Calculated properties

crystal, space group, case, functional, remark, result
SnSi2Ge3, Imm2, -2.4% biaxial strain in the (001) plane, MACE-MPA-0 (machine-learned potential), -, "energy relative to the unstrained cell 7.717 meV/atom; mean in-plane stress, positive in tension -2.157 GPa"
Al4 As1 P3, "R3m, No. 160", +4.5% shear deformation between [0001] and [112̄0], PET-MAD-S 1.6 (machine-learned potential), -, energy relative to the unstrained cell 5.215 meV/atom; shear stress 1.789 GPa
cuprous aluminum chloride, "P2/m, No. 10", -2.4% axial strain in the [100] direction, DFT-r2SCAN, doubtful: it includes the strain energy of another functional's geometry, energy relative to the unstrained cell 3.813 meV/atom
Ag2 Cu1 Mo2, "I4mm, No. 107", +2.25% shear deformation between [100] and [001], SevenNet-l3i5 (machine-learned potential), -, energy relative to the unstrained cell 2.087 meV/atom; shear stress 1.925 GPa
Al1 Ga2 P3, "C222, No. 21", "(010) biaxial strain, ε = -1.5%", PET-OMAD-S (machine-learned potential), -, "energy relative to the unstrained cell 3.539 meV/atom; mean in-plane stress, positive in tension -1.883 GPa"
S1 Se1 Sn1, -, "2D sheet, uniaxially strained by -1.2% along a shortest lattice vector", MACE-MPA-0+D3(BJ) (machine-learned potential), -, "energy relative to the unstrained cell 1.105 meV/atom; uniaxial stress, positive in tension -0.741 N/m"
potassium fluoride, "Fm3̄m, No. 225", "(111) biaxial strain, ε = +3.6%", MACE-MPA-0 (machine-learned potential), -, "energy relative to the unstrained cell 8.083 meV/atom; mean in-plane stress, positive in tension 1.736 GPa"
O12 Sb3 Sr5, "P1̄, No. 2", "uniaxially strained by +1.6% along [010], zero transverse strain", MACE-MPA-0 (machine-learned potential), -, "energy relative to the unstrained cell 2.072 meV/atom; uniaxial stress, positive in tension 2.781 GPa"
Ba2ScTaO6, Pmm2, "+3% uniaxial strain along [100], other dimensions held", DFT-PBEsol, -, "energy relative to the unstrained cell 11.15 meV/atom; uniaxial stress, positive in tension 8.534 GPa"
Hf2 Nb1 O8 Ti1, "Cmmm, No. 65", "(001) biaxial strain, ε = +1.6%", MACE-MPA-0 (machine-learned potential), -, "energy relative to the unstrained cell 5.257 meV/atom; mean in-plane stress, positive in tension 4.335 GPa"
C1 Si5 Sn2, "Cmm2, No. 35", -0.75% axial strain in the [010] direction, DFT-r2SCAN, -, "energy relative to the unstrained cell 0.553 meV/atom; uniaxial stress, positive in tension -1.141 GPa"
ScTaSe2Te2, P3m1, +2% uniaxial strain along [11-20], PBE+D3(BJ), -, "energy relative to the unstrained cell 1.560 meV/atom; uniaxial stress, positive in tension 1.028 GPa"
rhombohedral aluminium carbide, "R3̄m, No. 166", "(0001) biaxial strain, ε = -0.8%", PET-OMat-S (machine-learned potential), -, "energy relative to the unstrained cell 2.056 meV/atom; mean in-plane stress, positive in tension -3.549 GPa"
huntite-type LaFe₃B₄O₁₂, -, "(0001) biaxial strain, ε = -0.75%", PET-OMat-S (machine-learned potential), not the ground state, "energy relative to the unstrained cell 1.320 meV/atom; mean in-plane stress, positive in tension -2.687 GPa"
Mo1 S2 Te2 W1, -, "2D sheet, strained +1.2% along both in-plane axes", rev-vdW-DF2, -, "energy relative to the unstrained cell 3.713 meV/atom; mean in-plane stress, positive in tension 1.479 N/m"
Ga5AlAs6, P3m1, +1.6% uniaxial strain along [1-100], DFT-PBE, -, "energy relative to the unstrained cell 1.924 meV/atom; uniaxial stress, positive in tension 1.637 GPa"
Ge3 S1 Se1 Te1, "P3m1, No. 156", "(112̄0) biaxial strain, ε = -0.75%", DFT-PBE, -, "energy relative to the unstrained cell 0.645 meV/atom; mean in-plane stress, positive in tension -0.572 GPa"
hafnium dioxide, "P4₂/nmc, No. 137", -1.5% axial strain in the [100] direction, PET-OMAD-S (machine-learned potential), -, "energy relative to the unstrained cell 1.947 meV/atom; uniaxial stress, positive in tension -3.839 GPa"
As1 Ca3 Sb1, "Pm3̄m, No. 221", "uniaxially strained by +2.4% along [110], zero transverse strain", DFT-PBEsol, -, "energy relative to the unstrained cell 3.749 meV/atom; uniaxial stress, positive in tension 1.605 GPa"
InGa2AlSe4, P3m1, "+2% biaxial strain in the (0001) plane, other dimensions held", PET-MAD-S 1.6+D3(BJ) (machine-learned potential), -, "energy relative to the unstrained cell 7.162 meV/atom; mean in-plane stress, positive in tension 2.149 GPa"
scandium(III) oxide, "R3m, No. 160", -0.5% axial strain in the [11̄00] direction, DFT-PBEsol, -, "energy relative to the unstrained cell 0.130 meV/atom; uniaxial stress, positive in tension -0.680 GPa"
Co1 Fe2 Mn2 Ni3, "P4mm, No. 99", "(001) biaxial strain, ε = +1.5%", PET-OMat-S (machine-learned potential), -, "energy relative to the unstrained cell 2.118 meV/atom; mean in-plane stress, positive in tension 1.650 GPa"
IrCoSi2, P21, +2.4% uniaxial strain along [001], DFT-PBE, -, "energy relative to the unstrained cell 2.830 meV/atom; uniaxial stress, positive in tension 3.013 GPa"
2H-WSe2, P63/mmc, "+2.4% biaxial strain in the (0001) plane, other dimensions held", PBE+D3(BJ), -, "energy relative to the unstrained cell 15.66 meV/atom; mean in-plane stress, positive in tension 5.206 GPa"
Mo3 Se2 Te6 W1, "P3m1, No. 156", -1.5% axial strain in the [0001] direction, rVV10, -, "energy relative to the unstrained cell 0.941 meV/atom; uniaxial stress, positive in tension -0.819 GPa"
C1 Hf2 N2 Zr2, "R3m, No. 160", "(0001) biaxial strain, ε = +0.75%", SevenNet-l3i5 (machine-learned potential), -, "energy relative to the unstrained cell 1.899 meV/atom; mean in-plane stress, positive in tension 2.862 GPa"
Al1 Cd2 In3 O8, "R3̄m, No. 166", "(0001) biaxial strain, ε = +1.2%", PET-MAD-S 1.6 (machine-learned potential), -, "energy relative to the unstrained cell 3.164 meV/atom; mean in-plane stress, positive in tension 3.225 GPa"
Ag1 Ni2 Sn1, "Fm3̄m, No. 225", "(111) biaxial strain, ε = +2.4%", revPBE, doubtful: it includes the strain energy of another functional's geometry, energy relative to the unstrained cell 4.547 meV/atom
tetragonal tin(II) fluoride, -, "(001) biaxial strain, ε = +1%", LAK, -, "energy relative to the unstrained cell 0.167 meV/atom; mean in-plane stress, positive in tension 0.441 GPa"
Hf1 O8 Zr3, "Amm2, No. 38", "ε_biax = +1.5% in the (001) plane, all other strains zero", PET-OMAD-S+D3(BJ) (machine-learned potential), -, "energy relative to the unstrained cell 8.729 meV/atom; mean in-plane stress, positive in tension 8.386 GPa"
Al6 O12 Sr1 Zr1, "C2, No. 5", "(100) biaxial strain, ε = -2%", rigid-ion Morse (force field), -, "energy relative to the unstrained cell 4.717 meV/atom; mean in-plane stress, positive in tension -3.415 GPa"
In1 O3 Sc1, "R32, No. 155", "(0001) biaxial strain, ε = +1%", SevenNet-0 (machine-learned potential), -, "energy relative to the unstrained cell 2.223 meV/atom; mean in-plane stress, positive in tension 2.807 GPa"